{"formula": "ZrTiTe4", "sg": "P2/m", "xc": "r²SCAN+rVV10, from the Fermi surface", "average Drude plasma frequency [eV]": 2.23}